Simulation summary

crystal  system  theory  remark  result
amorphous InGaZnO4 (cooled at 3 K/ps)  Ga atom (bonded to 4 O; 3.65 Å from the defect) at an O vacancy (charge 0; the missing O was bonded to 1 In and 2 Ga; nearest metals Ga at 1.5 Å, Ga at 1.7 Å, In at 2.4 Å, In at 3.2 Å and Ga at 3.6 Å)  HSE06 on r2SCAN geometries  such values missed their lab check; a learned potential made the glass  ⁷¹Ga quadrupole coupling constant (C_Q) 13.5 MHz
In-Ga-Zn oxide (amorphous, 1:3:2 metal atomic ratio)  Ga atom (neighbours O at 1.80, 1.82 and 1.85 Å; H at 1.67 Å; nearest metal Ga at 2.83 Å; 1.67 Å from the defect) at an O vacancy holding one H (charge +1; as H on metal; the missing O was bonded to 2 Ga and 1 Zn; nearest metals Ga at 2.0 Å, Ga at 2.0 Å, Zn at 2.9 Å, Ga at 3.2 Å and Ga at 3.3 Å)  HSE06 on r2SCAN geometries  such values missed their lab check; a learned potential made the glass  ⁷¹Ga quadrupole coupling constant (C_Q) 15.9 MHz; ηQ 0.86
amorphous In-Ga mixed oxide with a molar In-to-Ga ratio of 1:5  Ga atom (bonded to 4 O at 1.81 to 1.89 Å) (the lower in coupling of 2 such), defect-free, quenched sample 2  r²SCAN  such values missed their lab check; a learned potential made the glass  ⁷¹Ga quadrupole coupling constant (C_Q) -14.8 MHz; ηQ 0.72
amorphous Ga2O3  Ga atom (bonded to 5 O at 1.88 to 2.05 Å) (the lower in coupling of 2 such), defect-free, quenched sample 3  r²SCAN  such values missed their lab check; a learned potential made the glass  ⁷¹Ga quadrupole coupling constant (C_Q) -13.5 MHz; ηQ 0.60
amorphous Ga-Zn mixed oxide with a molar Ga-to-Zn ratio of 2:1  Ga atom (bonded to 4 O; 3.52 Å from the defect) at an O vacancy holding one H (charge +1; as H on metal; the missing O was bonded to 3 Ga; nearest metals Ga at 1.8 Å, Ga at 2.0 Å, Ga at 2.3 Å, Zn at 3.2 Å and Ga at 3.3 Å)  r²SCAN  such values missed their lab check; a learned potential made the glass  ⁷¹Ga quadrupole coupling constant (C_Q) 19.8 MHz; ηQ 0.26
In-Ga-Zn oxide (amorphous, 3:1:2 metal atomic ratio)  Ga atom (bonded to 4 O; 2.82 Å from the defect) at interstitial H (charge +1; as a hydroxyl; nearest metals In at 2.6 Å, In at 2.7 Å, In at 2.8 Å, Ga at 2.8 Å and In at 2.9 Å)  HSE06 on r2SCAN geometries  such values missed their lab check; a learned potential made the glass  ⁷¹Ga quadrupole coupling constant (C_Q) 12.0 MHz
amorphous In-Ga mixed oxide with a molar In-to-Ga ratio of 2:1  Ga atom (bonded to 4 O; 3.91 Å from the defect) at interstitial H (charge -1; as a hydroxyl; nearest metals Ga at 2.4 Å, In at 2.5 Å, Ga at 2.6 Å, In at 2.6 Å and In at 2.7 Å)  HSE06 on r2SCAN geometries  such values missed their lab check; a learned potential made the glass; metals trap two of the electrons, and in HSE06 such forms are almost never as stable as charge +1  ⁷¹Ga quadrupole coupling constant (C_Q) 14.4 MHz
In-Ga-Zn oxide (amorphous, 1:3:6 metal atomic ratio)  Ga atom (bonded to 4 O; 3.84 Å from the defect) at an O vacancy (charge 0; the missing O was bonded to 1 Ga and 3 Zn; nearest metals Zn at 1.5 Å, Ga at 1.5 Å, Zn at 2.0 Å, Zn at 2.3 Å and Zn at 3.4 Å)  HSE06 on r2SCAN geometries  such values missed their lab check; a learned potential made the glass  ⁷¹Ga quadrupole coupling constant (C_Q) 10.2 MHz